Calculated properties

r²SCAN run on bixbyite indium oxide, Mn dopant on an In site, In(C2) site, +2 charge state, 2 unpaired electrons (remark: sensitive to a small gap between the defect's levels) finished: stretching force constant between manganese and each of its 4 nearest oxygen atoms = 5.5 eV/Å², radial spring constant between manganese and the 5th to 6th closest oxygen atoms = 0.9 eV/Å²
LAK on r²SCAN geometries run on InGaZnO4 (amorphous, quench rate = 270 K/ps), O atom (bonded to 1 Ga and 3 Zn; 3.63 Å from the defect) at an O vacancy with one H 4.0 Å away (charge -1; as H on metal; the missing O was bonded to 2 In and 1 Ga; the metals nearest to the vacant site are Zn at 1.7 Å, In at 2.0 Å, In at 2.5 Å, Zn at 3.0 Å and Ga at 3.5 Å) (remark: such values missed their lab check; a learned potential made the glass; it may ionize in a larger cell; metals trap two of the electrons, and in HSE06 such forms are almost never as stable as charge +1) finished: NQCC C_Q for ¹⁷O = -2.78 MHz
r²SCAN run on amorphous Ga2O3, Ga atom (bonded to 4 O; 2.99 Å from the defect) at interstitial H (charge -1; as H on metal; nearest metals Ga at 1.6 Å, Ga at 2.5 Å, Ga at 3.0 Å, Ga at 3.2 Å and Ga at 3.3 Å) (remark: such values missed their lab check; a learned potential made the glass; usually not the lowest form at this charge; includes a lasting rearrangement of the glass) finished: gallium-71 quadrupolar coupling C_Q = 12.9 MHz, η (EFG) = 0.89
HSE06-D3(BJ)//r²SCAN+rVV10 run on fluorinated alpha-Al2O3(0001), 10.2 F/nm², reaction Al(acnac)2* + F* → Al vacancy + AlF(acnac)2(g) (acnac = 4-iminopent-2-en-2-olate) at a top Al atom (originally bonded to 3 F and 3 O), after surface restructuring, in a cell of 1.37 nm² (remark: not checked against measurements; the surface has many rebuilt forms, and lower ones may exist) finished: etch product desorption energy = 6.25 eV
TASK run on H_i near the SiO2/Al0.25Ga0.75N interfaces (polar faces of Al0.25Ga0.75N), 2.4 Å into the amorphous SiO2 from interface 1, the metal face, (0001), of Al0.25Ga0.75N against SiO2, bonded to 1 O at charge +1, bonded to 1 Al + 1 Si at charge -1 (remark: one site in one model; its depth differs with its charge; the same calculation in HSE06 missed its lab check) finished: E(+1/-1) − E_V, with E_V of Al0.25Ga0.75N = 2.10 eV
HSE06 on r²SCAN geometries run on cubic silicon (Si) in Fd-3m, Si-site Ta impurity at the 30-degree Shockley partial dislocation, Burgers vector 1/6⟨112⟩, line along ⟨110⟩, glide plane (111), core structure: glide set, with its core atoms paired along the line, one defect per 15.4 Å of line (remark: the same calculation in r2SCAN missed its lab check) finished: defect–dislocation binding energy at E_F = E_V + 0.16 eV, positive for attraction = 1.48 eV, defect–dislocation binding energy at E_F = E_V + 1.11 eV, positive for attraction = 0.92 eV
ωB97X-D3(BJ) run on Ni(CH3)Cl···In(CH3)2Cl product complex formed by gas-phase ligand exchange between NiCl2 and In(CH3)3, S = 1 finished: S − ΣS(free reactants) at 298 K, 1 bar = -157.0 J/(mol K), r_Cl–In (extra reactant–reactant bond) = 2.57 Å, Mayer bond order of the extra chlorine–indium bond connecting the two reactant fragments = 0.42, overall charge on the first reactant's atoms by Hirshfeld (stockholder) partitioning = -0.10 e, net spin population on the first reactant fragment = 1.78
r²SCAN on HSE06 geometries run on rutile titanium dioxide in P42/mnm, Pt dopant on a Ti site, charge +2, spin 1, about C1 symmetry, nucleus: Pt with 6 O at 1.91 to 1.97 Å, part of the defect, 1.91 Å from the atom with the most spin (remark: transition-metal guests' couplings missed their lab check; the orbital term is left out, and may be large; in a test radical the isotropic part was over 25% off the all-electron value) finished: anisotropic ¹⁹⁵Pt hyperfine coupling constant b (A∥ = a + 2b) = 62.3 MHz
ωB97M-V//ωB97X-D3(BJ) run on gas-phase dissociative ionization e⁻ + CoCp(SMe2) → CoCp⁺ + Me2S + 2 e⁻ (remark: not checked against measurements) finished: 0 K thermochemical threshold energy = 8.08 eV
RPBE//rev-vdW-DF2 run on atomic N adsorbed on Ru/Si-terminated CsCl-type RuSi(110) precovered with 14.4 Si per nm², surface cell area 0.97 nm² (remark: the same calculation in rev-vdW-DF2 missed its lab check on clean surfaces; the surface itself rearranges) finished: formation energy with NH3(g) and H2(g) as reference states = 0.12 eV, adsorption energy relative to that on the clean surface (positive = destabilized) = -1.12 eV
HSE06 run on rhombohedral LaAlO3 in R-3c, Mg on Al's site next to N on O's site, in its lowest form at each charge (remark: rough, as the host's stress is far from linear; not checked against measurements) finished: relaxation volume for q = +2, E_F at the VBM = 18.0 Å^3, defect relaxation volume in charge state +2 at E_F = E_CBM = 15.1 Å^3, linear strain dependence of the formation energy under in-plane biaxial tension on (001), defect charge +2, Fermi level pinned at the valence band edge = -422 meV/%, strain derivative of the defect formation energy for uniaxial stress along [100] (tensile strain positive), charge state +2, E_F at the VBM, minimum over defect orientations = -140 meV/%, maximum strain derivative of the defect formation energy over orientations, uniaxial tension along [100], charge state +2, Fermi level at the VBM = -32 meV/%
PBEsol on rescaled r²SCAN geometries run on orthorhombic titanium disilicide (TiSi2) in Cmcm, one B atom captured by the Ti monovacancy, B next to 3 Si and 3 Ti, displaced Si neighbours, energy includes creating the vacancy, B referred to rhombohedral α-B, removed Ti to pure Ti (remark: not checked against measurements) finished: heat of solution without zero-point correction = 4.25 eV
RPBE//r²SCAN+rVV10 run on clean Ge(111) 2×2 surface with Ge adatoms, reaction PH2C(CH3)3(g) → PH2* + C(CH3)3* (dissociative adsorption; PH2 goes to the Ge rest atom and C(CH3)3 to the Ge adatom) at an adatom and the nearest rest atom (bare Ge and bare Ge), 1.66 nm² surface cell (remark: not checked against measurements; other bonds change too) finished: reaction energy ΔE, separated reactants → product = -0.12 eV
r²SCAN run on Cl on O's site in amorphous In-Ga-Zn oxide (In:Ga:Zn = 1:3:2), at an O site originally bonded to Ga at 1.82 Å, Zn at 1.99 Å, Zn at 2.00 Å, Zn at 2.02 Å (remark: a learned potential made the glass; not checked against measurements; one site in one model) finished: energy of the oxygen vacancy filling reaction with half a molecule of Cl2 (defect charge 0 unfilled and +1 filled, Fermi level at the conduction band minimum, negative if favoured) = -1.88 eV, energy of the oxygen vacancy filling reaction with half a molecule of Cl2 (defect charge +2 unfilled and +1 filled, Fermi level at the conduction band minimum, negative if favoured) = -1.74 eV
ωB97M-V//ωB97X-D3(BJ) run on gas-phase dissociative ionization e⁻ + YCl2(OSiMe3) → YCl(OSiMe3) + Cl⁺ + 2 e⁻ (remark: not checked against measurements) finished: 0 K thermochemical threshold energy = 18.35 eV
r²SCAN+rVV10 run on single molybdenum adatom on the (111) surface of copper with quarter-monolayer iodine coverage (remark: this method missed its lab check on metal adatoms; the adatom is only metastable, as it can enter the surface; the adatom is metastable, as it's lower once it enters or rearranges the surface; the added element's arrangement is assumed) finished: E_ad, free-atom reference (negative for exothermic adsorption) = -3.449 eV
transition-state theory on PBEsol run on isolated Pd adatom on Ti(0001) (remark: the same calculation in r2SCAN+rVV10 missed its lab check on barriers; the program warned about an electronic state) finished: Γ_hop per path in the easiest direction at 25 °C = 5.2e+08 s⁻¹, Γ_hop per path in the easiest direction at 100 °C = 2.9e+09 s⁻¹, Γ_hop per path in the easiest direction at 250 °C = 2e+10 s⁻¹, Γ_hop per path in the easiest direction at 400 °C = 5.8e+10 s⁻¹
ωB97M-V//ωB97X-D3(BJ) run on the gas-phase protolysis SiH(N(CH3)2)3 + CH3OH → SiH(N(CH3)2)2(OCH3) + HN(CH3)2 (remark: this method missed its lab check on activation energies) finished: enthalpic barrier at 298 K from infinitely separated reactants along the singlet reaction path = 60.0 kJ mol⁻¹
r²SCAN run on Pd_i in amorphous TiB2, largest-void insertion with ionic relaxation, mean of the per-site values (remark: not checked against measurements; a learned potential made the glass; the glass settled further at some sites; an estimate, as the glass settled further at some sites) finished: solution energy with bulk palladium as the reference state = -0.25 eV
TASK on r²SCAN geometries run on cubic ZnS (F-43m) with Br on 6.25% of the S sites (1.6×10²¹ cm⁻³), periodic array of neutral dopants, at the undoped r2SCAN lattice, no spin-orbit coupling (remark: the same calculation in HSE06 missed its lab check) finished: band-filling shift of the absorption edge for as many electrons in the rigid bands of the dopant-free host = 1.102 eV, optical effective mass for the same electron doping modeled by a rigid Fermi-level shift in the undoped host = 0.498 m_0, unscreened ħω_p (undoped host, rigid bands, same electron concentration) = 2.10 eV
HSE06 ΔSCF on r²SCAN+rVV10 geometries run on α-cristobalite SiO2(101) with 4.9 single silanols per nm², Ru atom (in CHO2Ru; bonded to 2 O, and to 2 O of the surface) of the adsorbed product of the step O-Ru(C5H5)* + HCOOH → O-Ru(O2CH)* + CpH (earlier: RuCp2 binds at O-H and loses Cp as CpH), coverage 0.61 per nm² (remark: not checked against measurements; the product may have lower forms; about the mean of a spin-split line; less sure for a transition metal in a compound) finished: core-level Ru 3d5/2 binding-energy shift (relative to Ru bonded to 10 C in gaseous RuCp2) = 2.34 eV
HSE06 run on ordered Hf0.5Zr0.5O2 in Pc, Sb dopant on a Hf site, total spin moment of 1 μB in the -2 charge state and 0 μB in the -3 charge state, with a metastable structure in the -3 charge state (remark: one charge is never the lowest (negative U); the same atoms are lower as another defect; such values missed their lab check) finished: ΔE_rel at q = -2, initial geometry q = -3 = 1.20 eV, Huang–Rhys factor in charge state -2, starting from the geometry of charge state -3 = 40, effective vibrational energy ħΩ of the charge -2 state along the -2/-3 configuration coordinate = 25 meV, effective vibrational energy ħΩ of the charge -3 state along the -2/-3 configuration coordinate = 21 meV
r²SCAN+rVV10 with PBEsol's Born charges and ε∞ run on rutile-structured TiO2 with Ti-site co-substitution of 1 La and 1 Sb per 16-f.u. supercell, lowest-energy configuration found, relaxed to zero stress, space group P1, ideal rutile axes with a ≤ b, single domain at 0 K and constant strain (remark: this method missed its lab check; the rutile cell is partly reconstructed; the rutile cell can't hold a distortion that may lower it; functionals disagree over twofold along one direction; the cell is polar, so this may be a frozen ferroelectric's response; undoped rutile TiO2 comes out much too soft) finished: orientationally averaged static dielectric constant = 114, static dielectric constant along a = 96.5, static κ along the b axis = 100, static relative permittivity along the c axis = 146
TASK run on Hf on Si's site near the interface of orthorhombic Hf0.5Zr0.5O2(100) on amorphous SiO2, 1.2 Å into the amorphous SiO2 from interface 2, at a site bonded to 4 O (remark: one site in one model; a metastable level in HSE06; its rebonding leaves an atom further out short of a bond; the same calculation in HSE06 missed its lab check) finished: trap level E_t(+1/0) referenced to E_V of orthorhombic Hf0.5Zr0.5O2 = 0.15 eV
rev-vdW-DF2 run on bare iridium (111) substrate, band of the Ir-F stretch of F bonded to Ir (one mode per cell) at the reacting site before the step F* + SiF3* → SiF4 (earlier: SiF4 dissociates at its bond to F), cell area 1.0 nm² (remark: not checked against measurements) finished: IR intensity per cell with the field normal to the surface = 15 km/mol
r²SCAN+rVV10 run on lone zinc adatom on bare cubic-phase TaN(100) with a distorted structure, without surface reaction (remark: this method missed its lab check; the slab's magnetism may be an artefact; a soft, vacancy-free slab, unlike the real crystal) finished: −E_ads, relative to the free atom (positive for stable adsorption) = 0.81 eV
optB88-vdW//rev-vdW-DF2 run on reaction Rh(C2H4)2(acac)(g) + 47/6 O3(g) → Rh(s) + 9 CO2(g) + 15/2 H2O(g), acac: acetylacetonate (remark: this method missed its lab check, putting depositions too far uphill) finished: electronic reaction energy ΔE_r = -59.72 eV, free energy change of the reaction at 200 °C, 1 bar of each gas = -64.47 eV, free energy change of the reaction at 300 °C, 1 bar of each gas = -65.51 eV, free energy change of the reaction at 400 °C, 1 bar of each gas = -66.54 eV
r²SCAN run on amorphous In-Zn-O with In:Zn = 1:2, Zn atom (bonded to 4 O; 1.94 Å from the defect) at an O vacancy holding one H (charge +1; as H on metal; the missing O was bonded to 2 In and 2 Zn; nearest metals Zn at 1.9 Å, In at 2.0 Å, Zn at 2.3 Å, In at 2.4 Å and Zn at 3.3 Å) (remark: not checked against measurements; a learned potential made the glass; without the cell's charged background, about 0.2 eV higher per unit of positive charge; with the core hole its sign may differ) finished: Zn 1s binding energy shift without final-state effects, relative to the Zn average in the defect-free film = 0.47 eV, defect-induced initial-state shift in the Zn 1s binding energy of the same atom = 0.06 eV
HSE06 on r²SCAN geometries run on amorphous In-Ga-O with In:Ga = 1:2, O atom (bonded to 2 In and 1 Ga at 1.89 to 2.19 Å), pristine, quenched model 5 (remark: such values missed their lab check; a learned potential made the glass) finished: NQCC C_Q for ¹⁷O = 4.02 MHz
r²SCAN+rVV10 run on wurtzite GaN with Sr on 4.17% of the cation sites and Ge on 4.17% of the cation sites, stress-free, one quasi-random Ga44Sr2Ge2N48 cell, lowest unconstrained path found for polarization reversal in 48 formula units (remark: not checked against measurements) finished: ferroelectric switching barrier = 108.4 meV per formula unit
HISS run on B1 magnesium oxide, Co dopant on a Mg site, spin-polarized, total moment 3 μB at charge state 0 and 2 μB at charge state -1 finished: ΔQ (0/-1) = 1.15 amu^½ Å, maximum atomic displacement between charge states 0 and -1 = 0.09 Å
harmonic transition-state theory on optB88-vdW//rev-vdW-DF2 run on CH3CH2I(ads) → CH3CHI(ads) + H(ads) on Ru(0001) at a CH3 precoverage of 5.9 nm⁻², surface cell area 1.02 nm² (remark: the same calculation in rev-vdW-DF2 missed its lab check on clean surfaces' barriers; the barrier may be too high, as the path starts above the reactants' lowest state) finished: log10(k_f/s⁻¹) at 200 °C = 2.5, log10(k_f/s⁻¹) at 300 °C = 4.2, log10(k_f/s⁻¹) at 400 °C = 5.4